* Mo at the (114)[1-10] Σ9 STGB of bcc W, substituted for W, areal solute concentration 4.69 atoms/nm²: LAK + Landauer transport (remark: the same calculation in r2SCAN missed its lab check on pure metals' clean boundaries; may not be converged) solute-induced increase in specific grain boundary resistance 0.040 fΩ m², RA 1.58 fΩ m², average electron reflection coefficient 54.7 %, Landauer–Büttiker conductance per unit area 0.3462 ×10¹⁵ S/m²
* Zn at the Σ3(112)[1-10] symmetric tilt GB in fcc Ir, substituted for Ir, areal solute concentration 5.52 atoms/nm²: PBEsol + Landauer transport (remark: the same calculation in r2SCAN missed its lab check on pure metals' clean boundaries; may not be converged) solute-induced increase in specific grain boundary resistance 0.413 fΩ m², RA 0.976 fΩ m², average electron reflection coefficient 66.3 %, Landauer–Büttiker conductance per unit area 0.6791 ×10¹⁵ S/m²
* Cu at the Σ9 (221)[1-10] symmetric tilt grain boundary in bcc Mo, substituting for Mo, 3.36 solute atoms per nm²: r2SCAN + Landauer transport (remark: this method missed its lab check on pure metals' clean boundaries; may not be converged) solute-induced increase in specific grain boundary resistance 0.103 fΩ m², RA 0.997 fΩ m², average electron reflection coefficient 54.4 %, Landauer–Büttiker conductance per unit area 0.5459 ×10¹⁵ S/m²
* cobalt-containing Σ = 7 (321)[-111] symmetrical tilt boundary in face-centred cubic Cu, substituted for Cu, areal solute concentration 1.05 atoms/nm²: r2SCAN + Landauer transport (remark: this method missed its lab check on pure metals' clean boundaries; the solute hardly binds there; the solute's site lies off the boundary plane; the functionals differ widely on the added resistance; what a magnetic solute adds depends strongly on the functional; may not be converged) solute-induced increase in specific grain boundary resistance 0.029 fΩ m², RA 0.185 fΩ m², average electron reflection coefficient 17.5 %, Landauer–Büttiker conductance per unit area 0.9442 ×10¹⁵ S/m²